First-principles data

According to r²SCAN, Ti$_3$Zn$_3$C (space group #227) has a magnetic moment of 0.1 μB/atom. At the r²SCAN level, MgZr$_4$C$_3$ (space group #194) shows a magnetic moment of 0.0 μB/atom. At the r²SCAN level, Cu$_2$InAlSeS$_3$ (space group #1) shows a bulk modulus of 76 GPa. According to r²SCAN, a neutral vacancy on the rhodium sublattice in CrRh$_5$ (space group #12) has a change of the net moment by a vacancy of 0.69 μB. At the r²SCAN level, RbVO3 (space group Pbcm) shows a bulk modulus of 29 GPa. In experiments on it, the bulk modulus is 42.9 GPa (single crystal, isothermal, linear P-V fit, single-crystal XRD). At the r²SCAN level, V$_6$OsSi (space group #200) shows a bulk modulus of 231 GPa. At the r²SCAN level, BiSc$_6$Se$_5$ (space group #12) shows a volume of 21 Å³/atom. At the r²SCAN level, Y5Si4 (space group Pnma) shows a density of 4.40 g/cm³, an energy above competing phases of 12 meV/atom, a cohesive energy of 5.20 eV/atom and a states at Fermi level of 0.70 per eV per atom. As measured, Y5Si4 (phase not stated) has a density of 4.51 g/cm³ (X-ray). At the r²SCAN+rVV10 level, the (010) surface of Sc5Sb4Te (space group Immm) shows a work function of 3.9 eV. According to r²SCAN, scheelite strontium tungsten oxide has a volume of 15 Å³/atom. At the r²SCAN level, the (101) surface of Rb8Na16NbSb7Se32 (space group I-42m) shows a surface energy of 0.3 J/m2. According to r²SCAN, W$_2$Mo$_3$Si$_3$(110) surface (space group #72) has a work function of 4.8 eV. According to r²SCAN, Sc$_5$Pd$_3$ (space group #193) has a formation energy of -0.7 eV/atom. According to r²SCAN, CrNi$_{12}$Zn$_3$ (space group #123) has a formation energy of -0.1 eV/atom. According to r²SCAN, the (010) surface of K2Cu2Te5 (space group Cmcm) has a work function of 4.3 eV. According to r²SCAN, Nb$_2$W$_3$Mo$_2$ (space group #139) has a root-mean-square Fermi velocity of 8.03 10⁵ m/s, a plasma frequency along a of 7.16 eV, a plasma frequency along b of 7.16 eV and a plasma frequency along c of 6.04 eV. According to r²SCAN, ThCo$_2$Al$_5$ (space group #71) has a magnetic moment of 0.0 μB/atom. According to r²SCAN, Y$_3$Mg$_2$Pd$_3$(130) surface (space group #63) has a work function of 3.5 eV. At the r²SCAN level, ReMnIr$_6$ (space group #187) shows a formation energy of -0.2 eV/atom. According to r²SCAN, Ca2OsAl3 (space group P63/mmc) has a bulk modulus of 80 GPa. At the HSE06+D3 level, Hg$_3$BeS$_4$ (space group #121) shows a theoretical band gap of 1.5 eV. According to r²SCAN, CrN$_2$ (chromium dinitride) (space group #194) has a shear modulus of 250 GPa and a Young's modulus of 604 GPa. According to r²SCAN, Ta$_4$NiGe (space group #124) has a magnetic moment of 0.0 μB/atom. According to HSE06, BaLaH$_5$ (space group #109) has a theoretical band gap of 2.5 eV. At the r²SCAN+rVV10 level, tetragonal dibarium magnesium disilicate shows a magnetic moment of 0.0 μB/atom. At the r²SCAN+rVV10 level, tetragonal Ce2SeS (space group P4/mmm, No. 123) (remark: the magnetic order is undecided) shows a magnetic moment of 0.0 μB/atom. At the r²SCAN level, rhombohedral NaCo4O8 (space group R-3m) (remark: the magnetic order is undecided) shows a largest atomic moment of 0.82 μB, a magnetisation of 0.00 T and a lead of parallel spins over the best other order of -14 meV per magnetic atom. According to r²SCAN+rVV10, the (100) facet of ZrSiO$_4$ (zirconium orthosilicate) (space group #141) has an ionization potential of 7.8 eV. At the r²SCAN level, Fe$_4$Ni$_{15}$Sn (space group #83) shows a mean surface energy of the equilibrium shape of 2.18 J/m², a share of the equilibrium shape on its main form of face of 60 %, a flatness of the equilibrium shape of 1, an elongation of the equilibrium shape of 1.032, a sphericity of the equilibrium shape of 0.94 and a formation energy of a 5 nm particle of 0.079 eV per atom. According to r²SCAN, ScMn$_6$Sn$_6$ (space group #191) has a shear modulus of 50 GPa and a Young's modulus of 119 GPa. According to r²SCAN+rVV10, FeSi-type ruthenium monosilicide has a density of 8.29 g/cm³, an energy above competing phases of -77 meV/atom and a cohesive energy of 6.41 eV/atom. Measurements on it find a density of 8.3 g/cm³ (cubic, T^4). According to the study of a molecule's splitting in DFT (r²SCAN, on a path from the gas that only a learned potential relaxed), BiZr$_2$O$_2$(100) surface (space group #139) (remark: on (100)) has a barrier to splitting gaseous H2 in r2SCAN of 0 eV.